Simulation summary

| compound | space group | functional | bulk elastic modulus [GPa] |
|---|---|---|---|
| triclinic ZrCr$_2$ScF$_{12}$ | P1 | r2SCAN+U | 14 |